Q: What does PET-MAD-S 1.6 (machine-learned potential) give for calcium fluoride (CaF2) (Pnnm)?
A: The E − E_fluorite is 87.19 meV atom⁻¹.

Q: What does BLYP give for BaF2 (P63/mmc)?
A: The E − E_fluorite is 155.3 meV atom⁻¹.

Task: estimate the DFT-LDA result for cubic SrF2 (Fm-3m) (started as Pnma) (remark: doubtful: a label or description may not fit the structure that was computed).
Answer: E − E_fluorite 0.04 meV atom⁻¹